{"compound": "RbICl", "space_group": "P1", "system": "on the lattice of KICl", "method": "PBEsol", "calculated lowest direct bandgap [eV]": 1.832}
{"compound": "Sc2PbTiO6", "space_group": "R3", "method": "r2SCAN", "remark": "without LO-TO splitting", "maximum zone-center phonon frequency (no LO-TO splitting) [cm^-1]": 685}
{"compound": "Cd2Ge2AsP3", "space_group": "C2", "system": "-2% uniaxial strain along [100]", "method": "HSE06", "a-axis length [angstrom]": 12.12, "lattice parameter b [angstrom]": 5.847, "lattice constant c [angstrom]": 5.855, "crystal density [g/cm3]": 4.860, "mean nearest-neighbor separation [angstrom]": 2.398, "distance from arsenic to the closest atom in its first coordination shell [angstrom]": 2.425}
{"compound": "Cr2Zn", "space_group": "I4/mmm", "method": "PBEsol", "remark": "not the ground state; doubtful", "mean atomic volume [Å³ per atom]": 12.0}
{"compound": "Mo3Sb", "space_group": "Pm-3n", "method": "HSE06", "formation energy from the elements [eV atom⁻¹]": 0.10}
{"compound": "CuZnCl3", "space_group": "Cmc2_1", "method": "r2SCAN+D3(BJ)", "remark": "doubtful", "hole conductivity effective mass (directional harmonic mean) [mₑ]": 5.677}
{"compound": "WMoRu2", "space_group": "P4/mmm", "method": "PBEsol", "softest optical mode frequency at q = 0 (negative if unstable) [cm^-1]": 123.1, "phonon-limited basal-plane resistivity at 300 K [μΩ-cm]": 12.48, "phonon-limited resistivity along the c axis at 300 K [μΩ-cm]": 16.09, "EPC constant λ": 0.917, "electron MFP at 300 K [nm]": 4.125}
{"compound": "HfZrRu2Sb2", "space_group": "P-4m2", "system": "+2.4% uniaxial strain along [110]", "method": "r2SCAN", "average strain perpendicular to the loading direction [%]": -0.764}